Calculated properties

Calculations on monoclinic BaCF (#12) with r2SCAN+rVV10 (remark: doubtful: the cell isn't fully relaxed) yield an E_form of -2.17 eV atom⁻¹.
With r²SCAN, we obtain for a neutral scandium vacancy (VSc) in tetragonal ScSrAs (#129) (supercell size: 48 atoms, reference: pure elements) an E_f of 0.76 eV.
Calculations on a neutral native hafnium interstitial (Hf_i) in trigonal ZrHf2S4Se2 (#156) (supercell size: 36 atoms, reference: pure elements) with r2SCAN+D3(BJ) yield an E_f of -1.61 eV.
With HSE12, we obtain for the (100) monoclinic AlNi5Pt6 surface (#12) (t_film = 12.9 Å) (remark: doubtful) a work function Φ of 4.73 eV.
With r2SCAN+rVV10+SOC, we obtain for the (110) Heusler InPd2Ti surface (t_film = 9.0 Å) a computed VBM–CBM gap of 0.00 eV.
Calculations on a (010) thin film of AlIn2NiIr2Ti3 (thickness ≈ 13 Å, indices referred to the ordered cell, Mg substituted for the outermost In) with GAM yield a work function Φ of 3.99 eV.
Calculations on a 2D sheet of BiAlSe with HSE06 yield an EA of 3.04 eV.
Calculations on the (110) tetragonal Pt3Co surface (#123) (t_film = 7.7 Å) with WC (remark: doubtful) yield a net magnetic moment μ of 0.68 μB per atom.
Calculations on the (10-10) hexagonal AgZr2Sc6 surface (#189) (t_film = 14.6 Å) with r²SCAN yield a surface energy per unit area of 1.56 J m⁻².
Calculations on cubic Os4Mo4V3Ta5 (#215) with OFR2 yield a density of states within about 0.4 eV of the Fermi energy of 0.430 states/eV per atom.
With r²SCAN, we obtain for substitutional cadmium on the gold site (CdAu) in cubic AgAuMg2 (#225) (site fraction 1/16) a density of states within about 0.4 eV of the Fermi energy of 0.270 states/eV per atom.
Calculations on the (001) tetragonal Pb8Te surface (#139) (t_film = 5.0 Å) with r²SCAN yield a surface energy per unit area of 0.19 J m⁻².
Calculations on monoclinic Nb5Ta6 (#12) with r²SCAN yield an a-axis lattice constant of 13.67 Å, a b-axis length of 4.683 Å and a unit-cell edge length c of 7.175 Å.
With TASK, we obtain for a 2D sheet of monoclinic RhBr3 (#12) (4L) a computed VBM–CBM gap of 1.70 eV.
With HSE06, we obtain for substitutional indium on the tin site (InSn) (site 1 of 2) in triclinic Sn2ReMoS8 (#1) (site fraction 1/6) (remark: doubtful: it includes the strain energy of another functional's geometry) an energy of substitution of 0.07 eV.
With r²SCAN, we obtain for the (110) tetragonal AlCr5 surface (#123) (t_film = 6.1 Å) (remark: doubtful) a density of states within about 0.2 eV of the Fermi energy of 0.591 states/eV per atom, a spin polarization near EF of 13.11 % and a maximum local spin moment of 3.369 μ_B.
With rSCAN, we obtain for the (010) orthorhombic Sr3SSe2 surface (#71) (t_film = 12.3 Å) a computed VBM–CBM gap of 2.70 eV.
Calculations on Rh4PtAl5 (P4/mmm) with PET-OMat-S (machine-learned potential) yield a wavenumber of the lowest-lying optical phonon at the Brillouin zone centre (negative if imaginary) of 55.69 cm⁻¹.
Calculations on substitutional bismuth on the selenium site (BiSe) (next to 3 Cd and 1 Ga) in monoclinic GaCd2AgS2Se2 (#8) (site fraction 1/8) with SOGGA (remark: doubtful: it includes the strain energy of another functional's geometry) yield an energy of substitution of 2.17 eV.
With MACE-MPA-0 (machine-learned potential), we obtain for tetragonal CuAuZr (#107) an E_form of -0.36 eV atom⁻¹.
With MACE-MPA-0 (machine-learned potential), we obtain for substitutional cobalt on the nickel site (CoNi) in tetragonal Cu2NiPt (#139) (site fraction 1/8) an energy of substitution of 0.40 eV.
Calculations on a neutral iridium antisite on the zinc site (IrZn) (next to 4 Ir and 6 Zn) in monoclinic Zn8Ir4Sr (#12) (supercell size: 26 atoms, reference: pure elements) with HSE06 (remark: doubtful: it includes the strain energy of another functional's geometry) yield an E_f of 0.74 eV.
With N12-SX, we obtain for orthorhombic AuRbCsP (#40) a computed direct band gap of 1.496 eV.
Calculations on monoclinic Sn2O3 (#12) with rVV10 (remark: doubtful) yield a directionally averaged hole effective mass (harmonic mean) of 1.015 m_0.